First-principles data

- Li2MgAg in P4/mmm, 1 + 1 superlattice: r²SCAN volume 17.7 Å³/atom
- GePtZr in #216: mBJ hole mass (harmonic mean over directions) 0.405 m_e
- Bi$_{2}$S$_{3}$ (bismuth(III) sulfide), two-dimensional crystal, two layers, parallel, S over a deeper S: r2SCAN+D3(BJ) ionization potential 6.25 eV
- chalcopyrite Ga$_{0.5}$Al$_{0.5}$N: AM05 volume 10.9 Å³/atom
- TiW$_{2}$ in #69: vdW-DF-cx (remark: doubtful: it includes the strain energy of another functional's geometry) formation energy -0.03 eV/atom
- AlInMnNi in P4mm, 1 + 1 superlattice: PET-OMat-S (machine-learned potential) bulk modulus 104 GPa
- AgPd in Pmmm, 3 + 3 superlattice: PBE Drude plasma energy (mean over directions) 4.919 eV, resistivity times mean free path, ρλ (mean over directions) 11.11 10⁻¹⁶ Ω m²
- GeBiSbTe4, ultrathin sheet: LDA (remark: doubtful: it includes the strain energy of another functional's geometry) formation energy -0.06 eV/atom
- NTiZr in #31: PBE density of states within about 0.4 eV of the Fermi level 0.544 states/eV per atom
- C$_{4}$Cs$_{4}$PdPt in #164, 1 + 1 superlattice: r²SCAN volume 29.5 Å³/atom
- NiOS, two-dimensional crystal, two layers, turned 180°, O over O: LDA (remark: doubtful) work function 5.45 eV
- ordered In$_{0.75}$Al$_{0.25}$As in #38: r2SCAN+D4 hole mass (harmonic mean over directions) 0.068 m_e
- GeNiPdSi in #6, 2 + 2 superlattice: PET-OMat-S (machine-learned potential) volume 14.4 Å³/atom
- Cs2HgPbF6 in P4/mmm, 1 + 1 superlattice: PBEsol electron effective mass 0.48 m_e
- MoSe$_{3}$TeW in #156, 1 + 1 superlattice: GW (G0W0 from PBE) (remark: doubtful) calculated band gap 0.90 eV
- MoWGe2Si2 in Cmm2, 2 + 2 superlattice: PET-OMat-S (machine-learned potential) formation energy -0.18 eV/atom